Simulation summary

Crystal  Symmetry  System  Functional  Result
Cu2MnPtS4  I-42m, #121  -  MACE-MPA-0 (machine-learned potential)  formation energy -0.29 eV per atom
GeSc2Se2Te2  Pmm2  +0.75% biaxial strain in the (010) plane  SevenNet-0 (machine-learned potential)  volume 27.1 Å³ per atom
Co7Pd3  P3m1, #156  +0.5% uniaxial strain along [1-100]  PBE  volume 12.4 Å³ per atom
Ni3Cu3Sn2  Pm  -  rSCAN  density of states within about 0.2 eV of the Fermi level 0.452 states/eV per atom